DFT results

Q: What does HSE06 on r2SCAN+rVV10 geometries give for La-doped wurtzite GaN with La on 16.7% of cation sites ((0001) film at -3% biaxial strain, one quasi-random Ga40La8N48 cell, uniform polarization reversal through the layered hexagonal structure)?
A: The computed Eg (at the transition state) is 1.94 eV.

Task: estimate the r2SCAN ΔSCF on r2SCAN+rVV10 geometries result for an O atom (in C6MoO6; bonded to C, and to Si of the surface) of reacted Mo(CO)6 (turned into C6H2MoNO6 (with NH2 from the slab, on Si)) on amorphous Si3N4 with 4.3 NH2 and 4.3 NH per nm² (coverage 0.86 per nm²) (remark: its lab check passed, but had no case like this; one small patch, and a learned potential made the glass; the surface is metastable, as it has a lower form; other products may be lower).
Answer: BE(O 1s) relative to E_vac of the surface prior to adsorption (single-line experimental calibration) 536.56 eV

Task: estimate the BEEF-vdW on rev-vdW-DF2 geometries result for an ordered monolayer of the thiol C6H6S (R-SH → RS* + ½ H2, R = phenyl) on clean W(110) (4.72 molecules per nm², 2 per cell) (remark: this kind of calculation missed its lab check; such changes were mostly too negative).
Answer: ΔΦ -1.92 eV

Q: What does HSE06 on r2SCAN geometries give for Ru interstitial in a-Nb₂O₅ (charge +4, Fermi level at mid-gap, mean over cells' lowest sites) (remark: not checked against measurements; a learned potential made the glass; the glass settled further in some cells)?
A: The solution energy relative to an isolated Ru atom is -6.46 eV.

Task: estimate the ωB97M-V//r2SCAN+rVV10 result for the reaction Zn* + 2 F* + PEt3(g) → Zn vacancy + ZnF2(PEt3)(g) at a top Zn atom (originally bonded to 4 F and 1 O) on fluorinated ZnO(101̄0) in the wurtzite structure, 11.9×10¹⁴ F/cm² (1.34 nm² cell) (remark: not checked against measurements; the surface is metastable, as it has a lower form).
Answer: ΔE_overall per atom removed 1.54 eV

Task: estimate the PBEsol + Boltzmann transport with a constant mean free path result for Pd₁₆S₇ (I4̄3m, No. 217) (r2SCAN structure) (remark: not checked against measurements).
Answer: orbital contribution to the transverse MR ratio (3-axis avg., B·λ = 100 T·nm) 2.8 %, orbital contribution to the transverse MR ratio (3-axis avg., B·λ = 1000 T·nm) 63 %, orbital contribution to the longitudinal magnetoresistance at Bλ = 100 T nm, averaged over x, y and z 1.9 % and orbital contribution to the longitudinal magnetoresistance at Bλ = 1000 T nm, averaged over x, y and z 32 %

Q: What does harmonic transition-state theory on RPBE//rev-vdW-DF2 give for the reaction Cu(iPr-amd)* → Cu(CH3CH(CH3)NC(CH3)NC(CH3)CH3)* + H* on Cu(111) (iPr-amd: N,N'-diisopropylacetamidinate)?
A: The log10 k_fwd (s⁻¹) at 200 °C is 7.5, the log10 k_fwd (s⁻¹) at 300 °C is 8.6, the log10 k_fwd (s⁻¹) at 400 °C is 9.3, the log10 of the reverse reaction rate per site in s⁻¹ at unit coverages and 300 °C is 1.5 and the log10 of the fraction of gas-phase collisions with the surface that lead to reaction at 300 °C is -1.2.

Task: estimate the rev-vdW-DF2 result for SiCl₄* ⟶ SiCl₃* + Cl* at the Si-terminated (011) facet of PtSi (lattice constants b < a < c).
Answer: d(Si–Cl) at the transition state for the bond being cleaved 2.13 Å, ν_imag of the transition state (magnitude, slab frozen) 56 cm⁻¹, net Bader charge of the adsorbate at the transition state -0.28 e and change in forward activation energy on including zero-point energy -0.03 eV

Q: What does BEEF-vdW on rev-vdW-DF2 geometries give for an ordered monolayer of the phosphonic acid C12H27O3P (R-PO(OH)2 → RPO3H* + ½ H2, R = dodecyl) on clean Rh(111) (4.02 molecules per nm², 1 per cell) (remark: not checked against measurements)?
A: The grafting energy per molecule from the vapour onto the ungrafted surface (favourable when negative) is -1.70 eV and the work function of the bare surface is 5.37 eV.

Q: What does RPBE//rev-vdW-DF2 give for the elementary step CHCCHC* + * → CCHC* + CH* on Ni(111)?
A: The forward activation barrier from the adsorbed reactant is 1.29 eV.

Q: What does r2SCAN+rVV10 give for an unsupported 5-cation-layer HfO₂ (111) slab cleaved from the monoclinic P21/c phase (1×2 cell, bare) (remark: not checked against measurements)?
A: The effective coordination number (ECoN) of cation layer 1, counted from the surface (average of the two surfaces) is 5.6, the effective coordination number (ECoN) of cation layer 2, counted from the surface (average of the two surfaces) is 6.7 and the effective coordination number (ECoN) of cation layer 3, counted from the surface (average of the two surfaces) is 6.7.

Task: estimate the detailed balance with unit sticking on rev-vdW-DF2 result for SiH₃N(CH₃)₂ on tetragonal MoSi₂(112) with Si termination (remark: this method missed its lab check on binding energies).
Answer: log10 k_des(200 °C) in s⁻¹ 5.3, log10 k_des(300 °C) in s⁻¹ 7.4 and log10 k_des(400 °C) in s⁻¹ 8.9

Task: estimate the RPBE//rev-vdW-DF2 result for NiCp(NO) adsorbed on Si-terminated NiSi2(111) (remark: the same calculation in rev-vdW-DF2 missed its lab check).
Answer: adsorption energy, with more negative values meaning stronger binding -0.19 eV and formation energy relative to Ni(s), CH₄(g), NH₃(g), H₂O(g) and H₂(g) 9.40 eV

Task: estimate the RPBE-D3//r2SCAN+rVV10 result for SiH(NMe2)3 adsorbed on α-quartz SiO2(0001) with 9.7 geminal silanols per nm² (coverage 0.70 per nm², intact) (remark: the same calculation in r2SCAN+rVV10 missed its lab check).
Answer: Ead (negative values indicate attraction to the surface) -0.69 eV

Q: What does HSE06 give for V_O in the m-HfO₂(010)/Mo(110) stack (two Mo(110) electrodes, O excess of 5.6 nm⁻²) (9.5 Å from the electrode's outer plane at interface 2, in the monoclinic HfO2, at a site bonded to 4 Hf, 9.4×10¹³ per cm²) (remark: one site in one model; not checked against measurements)?
A: The E_f(EF,electrode) relative to molecular O₂ is 6.49 eV, the energy cost of moving oxygen from this site to an interstitial site deep in the electrode (negative when favourable) is 5.99 eV and the interface segregation energy of O from this site, nearer interface (negative if favourable) is 2.73 eV.

Q: What does PBEsol ΔSCF on r2SCAN+rVV10 geometries give for a C atom (in C2H5; bonded to 3 H and C) of reacted ZnEt2 (split into C2H5Zn (on Al) and C2H5 (on Al)) on bare Al(111) (coverage 0.91 per nm²) (remark: its lab check passed, but had no case like this; other products may be lower)?
A: The C 1s XPS peak position on a Fermi-referenced binding-energy scale calibrated with one measured line is 284.41 eV.

Q: What does r2SCAN give for a substitutional fluorine impurity (F_O) in an amorphous oxide of In and Ga in the atomic ratio 1:1 (remark: a learned potential made the glass; not checked against measurements; the sites that gave a value needn't be typical)?
A: The standard deviation over sites of the reaction energy for filling the O vacancy from ½F₂ (charge 0 when empty, +1 when filled, Fermi level at the CBM) is 0.42 eV and the standard deviation over sites of the reaction energy for filling the O vacancy from ½F₂ (charge +2 when empty, +1 when filled, Fermi level at the CBM) is 0.60 eV.

Task: estimate the RPBE//rev-vdW-DF2 result for surface-bound CHC on the (321) facet of molybdenum (1.11 nm² cell).
Answer: average formation energy per adsorbate at a coverage of 0.9 nm⁻², relative to gas-phase CH₄ and H₂ 1.88 eV, average formation energy per adsorbate at a coverage of 2.7 nm⁻², relative to gas-phase CH₄ and H₂ 1.71 eV, average formation energy per adsorbate at a coverage of 3.6 nm⁻², relative to gas-phase CH₄ and H₂ 1.75 eV, average formation energy per adsorbate at a coverage of 4.5 nm⁻², relative to gas-phase CH₄ and H₂ 1.78 eV, average formation energy per adsorbate at a coverage of 5.4 nm⁻², relative to gas-phase CH₄ and H₂ 1.81 eV and average formation energy per adsorbate at a coverage of 7.2 nm⁻², relative to gas-phase CH₄ and H₂ 2.23 eV

Q: What does HSE06 give for the F(P) defect in zinc-blende AlP (F4̄3m, No. 216) (with the pure elements as reservoirs) (remark: not checked against measurements)?
A: The defect formation energy at mid-gap is -0.84 eV, the most stable charge state with the Fermi level at midgap is 2 e, the defect formation energy ΔHD,q (q = +2, EF = EV) is -3.12 eV and the defect formation energy ΔHD,q (q = 0, EF = EV) is -0.75 eV.

Task: estimate the transition-state theory on r2SCAN+rVV10 result for the reaction [C5H7O2]* + HfCl4 → Cl* + [C5H7O2]HfCl3* at a full inhibitor layer of acetylacetone (enol) (bound by Hacac + OH* → C5H7O2* + H2O; 3.1 per nm²) on amorphous Ta2O5 with 4.7 OH per nm² (1.27 nm² cell, gas at 10 Pa) (remark: not checked against measurements; from a constrained structure, not a true saddle; one patch of a glass that a learned potential made; the slab has a lower form; the top may be a constrained point on the way into the layer; with estimated vibrations).
Answer: log10 of the frequency factor for reaction of the adsorbed molecule in s⁻¹ at 250 °C 13.1 and lg(k/s⁻¹) for the reaction starting from the adsorbed state, 250 °C 1.3

Q: What does PBE0-D3(BJ)//ωB97X-D3(BJ) give for the gas-phase dissociative electron attachment e⁻ + HfMeF2 → HfMeF + F⁻ (remark: not checked against measurements; the spin-orbit correction may lower a closed shell slightly too much)?
A: The thermodynamic energy threshold E_thr at 0 K is 3.64 eV.

Q: What does scalar-relativistic PBE0 give for an isolated system of one neutral aluminum atom and one neutral iridium atom (lowest electronic state found, relative to the separate atoms) (remark: not checked against measurements; lacks spin-orbit coupling, which matters here)?
A: The interaction energy at a separation of 1.5 Å is 8.922 eV, the interaction energy at a separation of 1.6 Å is 4.301 eV, the interaction energy at a separation of 1.8 Å is -1.033 eV and the interaction energy at a separation of 2 Å is -3.003 eV.

Q: What does r2SCAN give for a near-interface oxygen vacancy at SiO₂/4H-SiC(11̄00) (5.5 Å into the amorphous SiO2 from interface 2, at a site bonded to 2 Si) (remark: one site in one model; the same calculation in HSE06 missed its lab check)?
A: The position of the +2/0 charge transition level relative to the valence-band maximum of 4H-SiC is 0.08 eV.

Task: estimate the PBE0-D3(BJ) result for the gas-phase reaction Ru(dmpd)2 → Ru(CH3C(CH2)CHC(CH2)CH2)(dmpd) + H (dmpd: 2,4-dimethylpentadienyl) (remark: not checked against measurements).
Answer: molar enthalpy of reaction at 298 K 374.7 kJ mol⁻¹ and ΔS at 298 K and 1 bar 123 J/(mol K)

Task: estimate the HSE06 on r2SCAN geometries result for a Ga atom (bonded to 4 O at 1.79 to 1.91 Å) in low-density amorphous InGaZnO₄ (5.24 g/cm³) (defect-free, quenched sample 7) (remark: such values missed their lab check; a learned potential made the glass).
Answer: C_Q (e²qQ/h) of ⁷¹Ga -24.9 MHz

Q: What does r2SCAN molecular dynamics give for one impact of a neutral 5 eV Ar atom on graphite(0001) (incident at 45° from the normal, on a line that passes 2.00 Å from C at the top and 1.01 Å from C at the top, slab at 0 K, depths below the host's highest atom, negative above it) (remark: one trajectory, not a mean)?
A: The instantaneous separation r between the projectile and its nearest neighbour at 80.6 fs is 2.86 Å, the instantaneous separation r between the projectile and its nearest neighbour at 98.8 fs is 3.17 Å, the instantaneous separation r between the projectile and its nearest neighbour at 117 fs is 3.43 Å, the instantaneous separation r between the projectile and its nearest neighbour at 135.2 fs is 3.58 Å and the instantaneous separation r between the projectile and its nearest neighbour at 153.3 fs is 3.70 Å.

Q: What does RPBE ΔSCF on r2SCAN+rVV10 geometries give for a C atom (bonded to 3 H and Si; one of 2 alike) of intact adsorbed SiMe2(NMe2)2 on bare CoSi2(111), ending in a Si-Co-Si trilayer (coverage 0.91 per nm²) (remark: its lab check passed, but had no case like this; the hole is probably overscreened in this small cell)?
A: The C 1s XPS peak position on a Fermi-referenced binding-energy scale calibrated with one measured line is 284.97 eV.

Q: What does PBEsol + transition-state theory with r2SCAN vibrations give for the Al adatom on Al-terminated L12 Al3Sc(110) (ideal cut, lowest-energy termination) (remark: the same calculation in r2SCAN missed its lab check on pure metals' adatoms)?
A: The decimal logarithm of the defect diffusivity in cm²/s for surface migration along [001] at 300 °C is -9.2, the log10 surface mass diffusivity δD [cm³/s], stoichiometric crystal, [001] direction, 100 °C is -24.1, the log10 surface mass diffusivity δD [cm³/s], stoichiometric crystal, [001] direction, 300 °C is -18.8 and the log10 surface mass diffusivity δD [cm³/s], stoichiometric crystal, [001] direction, 400 °C is -17.4.

Q: What does RPBE//rev-vdW-DF2 give for the reaction IrH(PF3)4(g) + 1/2 Si2H6(g) → IrSi(s) + 4 PF3(g) + 2 H2(g) (remark: this method missed its lab check, putting depositions too far uphill)?
A: The ΔEel for the reaction is 0.33 eV, the reaction Gibbs energy at 200 °C with all gaseous species at partial pressures of 1 bar is -3.07 eV, the reaction Gibbs energy at 300 °C with all gaseous species at partial pressures of 1 bar is -3.70 eV and the reaction Gibbs energy at 400 °C with all gaseous species at partial pressures of 1 bar is -4.33 eV.

Task: estimate the scalar-relativistic MP2 result for an isolated system of one neutral cobalt atom and one neutral rhodium atom (lowest electronic state found, spin-unrestricted) (remark: unlike r2SCAN's).
Answer: Nα − Nβ at R = 1.5 Å 0.00

Q: What does r2SCAN+rVV10 give for an InSe monolayer on a polar single-layer α-In₂Se₃ substrate (1×1 on 1×1 cells, the polar layer strained to fit) (remark: not checked against measurements)?
A: The biaxial strain of the α-In2Se3 layer is -0.56 %, the magnitude of the electrostatic potential step across a lone α-In2Se3 layer on this lattice is 1.373 V and the biaxial strain in the InSe layer is 0.00 %.

Task: estimate the HSE06+rVV10 on r2SCAN+rVV10 geometries result for one Cu atom on defect-free freestanding single-layer 1T-HfS₂ (remark: the same calculation in r2SCAN+rVV10 missed its lab check).
Answer: adsorption energy at the most stable site, relative to the isolated atom (positive = bound) 2.40 eV